When the reaction Ru(acac)3(g) + 3 CH3OH(g) → Ru(s) + 15/2 CH3CHO(g) + 3/2 CH2CO(g) (acac: acetylacetonate) is calculated with ωB97M(2) with measured sublimation enthalpies (remark: the same calculation in ωB97M-V missed its lab check), the reaction enthalpy at 298 K is 3.67 eV.
When the reaction Ir(cod)Cp(g) + 7/6 HCHO(g) → Ir(s) + 17/6 CpH(g) + 7/6 H2O(g) (cod: 1,5-cyclooctadiene) is calculated with ωB97M-V with measured sublimation enthalpies (remark: this method missed its lab check), the reaction enthalpy at 298 K is 0.08 eV.
When the reaction Rh(CH2CHCH2)3(g) + 51/4 O2(g) → Rh(s) + 9 CO2(g) + 15/2 H2O(g) is calculated with CCSD(T) with measured sublimation enthalpies, the reaction enthalpy at 298 K is -58.48 eV.
We ran ωB97M(2) with measured sublimation enthalpies and rev-vdW-DF2's formation energy of the solid on the reaction Ni(iPr-dad)2(g) + 6 SiH2Cl2(g) → NiSi2(s) + iPr-dad(g) + 4 SiHCl3(g) + CH3CHCH2(g) + CH2CCH2(g) + 2 HCN(g) + 6 H2(g) (iPr-dad: 1,4-diisopropyl-1,4-diazabutadiene) (remark: the same calculation in ωB97M-V missed its lab check) and found that its reaction enthalpy at 298 K is 3.78 eV.
When the reaction MoI4(g) + 2 H2O(g) → Mo(s) + O2(g) + 4 HI(g) is calculated with ωB97M-V with measured sublimation enthalpies (remark: this method missed its lab check), the reaction enthalpy at 298 K is 4.58 eV.
When the reaction Sc(acac)3(g) + 6 Al(CH3)3(g) → Al3Sc(s) + 3 Al(acac)(CH3)2(g) + 4 CH3CCH(g) + 10 H2(g) (acac: acetylacetonate) is calculated with ωB97M(2) with measured sublimation enthalpies and rev-vdW-DF2's formation energy of the solid (remark: the same calculation in ωB97M-V missed its lab check), the reaction enthalpy at 298 K is 8.71 eV.
When the reaction MoOCl4(g) + 2 Si2Cl6(g) + 5 H2(g) → MoSi2(s) + SiCl4(g) + SiCl3OH(g) + 9 HCl(g) is calculated with CCSD(T) with measured sublimation enthalpies and rev-vdW-DF2's formation energy of the solid, the reaction enthalpy at 298 K is -0.18 eV.
We ran ωB97M-V with measured sublimation enthalpies and rev-vdW-DF2's formation energy of the solid on the reaction 3/2 [RhCl(PF3)2]2(g) + 11/4 Si2H6(g) → Rh3Si4(s) + 6 PF3(g) + 3/2 SiCl2(g) + 33/4 H2(g) (remark: this method missed its lab check) and found that its reaction enthalpy at 298 K is -4.49 eV.
We ran ωB97M-V with measured sublimation enthalpies on the reaction CoCp2(g) + 5 H2(g) → Co(s) + 2 CH3CHCH2(g) + 2 C2H4(g) (remark: this method missed its lab check) and found that its reaction enthalpy at 298 K is -2.20 eV.
We ran ωB97M(2) with measured sublimation enthalpies and rev-vdW-DF2's formation energy of the solid on the reaction NbI5(gas) + 13/2 SiH3Cl(gas) ⟶ NbSi2(solid) + 5/4 SiI4(gas) + 13/4 SiH2Cl2(gas) + 13/2 H2(gas) (remark: the same calculation in ωB97M-V missed its lab check) and found that its reaction enthalpy at 298 K is -2.88 eV.
When the reaction 6 Al(CH3CH(CH2)CH3)3(g) + Ru(dmbd)(CO)3(g) → RuAl6(s) + dmbd(g) + 9 CH3CH(CH3)CH3(g) + 9 CH3C(CH2)CH3(g) + 3 CO(g) (dmbd: 2,3-dimethylbutadiene) is calculated with ωB97M-V with measured sublimation enthalpies and rev-vdW-DF2's formation energy of the solid (remark: this method missed its lab check), the reaction enthalpy at 298 K is 0.27 eV.
When the reaction 2 Ni(tmeda)Cl2(g) + 7 Al(CH3)3(g) → Ni2Al3(s) + 4 Al(CH3)2Cl(g) + 2 tmeda(g) + 13 CH3(g) (tmeda: tetramethylethylenediamine) is calculated with ωB97M-V with measured sublimation enthalpies and rev-vdW-DF2's formation energy of the solid (remark: this method missed its lab check), the reaction enthalpy at 298 K is 17.26 eV.
We ran CCSD(T) with measured sublimation enthalpies and rev-vdW-DF2's formation energy of the solid on the reaction Ti(N(CH3)2)2Cl2(g) + 1/2 [AlCl3]2(g) + 3/2 H2(g) → TiAl(s) + 2 CH3NCH2(g) + 5 HCl(g) and found that its reaction enthalpy at 298 K is 8.60 eV.
We ran ωB97M-V with measured sublimation enthalpies and rev-vdW-DF2's formation energy of the solid on the reaction 11 Al(C2H5)3(g) + 2 Ta(CH3)3Cl2(g) → Ta2Al(s) + 6 Al(C2H5)2(CH3)(g) + 4 Al(C2H5)2Cl(g) + 13/2 C2H4(g) + 13/2 C2H6(g) (remark: this method missed its lab check) and found that its reaction enthalpy at 298 K is -3.35 eV.
When the reaction TiCl4(g) + SiCl4(g) + 4 H2(g) → TiSi(s) + 8 HCl(g) is calculated with ωB97M(2) with measured sublimation enthalpies and rev-vdW-DF2's formation energy of the solid (remark: the same calculation in ωB97M-V missed its lab check), the reaction enthalpy at 298 K is 5.49 eV.
We ran CCSD(T) with measured sublimation enthalpies and rev-vdW-DF2's formation energy of the solid on TiSi2(s) formation via TiCl4(g) + 4/3 Si3H8(g) → TiSi2(s) + 2 SiCl2(g) + 16/3 H2(g) and found that its reaction enthalpy at 298 K is 1.56 eV.